Calculated properties

Crystal, Functional, Remark, Result
reaction RuO(Cp)* → RuO* + (Cp)* on Ru(10-15), optB88-vdW//rev-vdW-DF2, "the same calculation in rev-vdW-DF2 missed its lab check; the barrier may be too low, as DFT didn't follow the whole path", energy barrier for the surface reaction from the adsorbed initial state 0.28 eV
the reaction Si(CH3)3(OC(CH3)(CHC(CH3)(O)))* → Si(CH3)2(OC(CH3)(CHC(CH3)(O)))* + CH3* on Mo(110), optB88-vdW//rev-vdW-DF2, "the same calculation in rev-vdW-DF2 missed its lab check; it probably has a faster way to split; only an estimate, as no saddle converged", energy barrier for the surface reaction from the adsorbed initial state 0.33 eV; TS energy vs. gas-phase reactant -3.07 eV